Computed values

Compound	Symmetry	Functional	Calculated band gap [eV]
CuSiP2	I-42d	GGA-PBE	0.00